Computed values

1. amorphous SiO2 with 4.1 OH per nm², reaction [C4H12NSi]* + Mo(CO)6 → [C4H12NSi]Mo(CO)5* + CO at a full inhibitor layer of bis(dimethylamino)dimethylsilane (bound by SiMe2(NMe2)2 + H* → SiC4H12N* + C2H7N; 2.1 per nm²), 1.45 nm² cell, gas at 10 Pa: transition-state theory on HSE06-D3(BJ)//r2SCAN+rVV10 (remark: not checked against measurements; one patch of a glass that a learned potential made; the slab has a lower form; with estimated vibrations) log10 of the rate constant of the reaction from the adsorbed state in s⁻¹ (250 °C) -4.0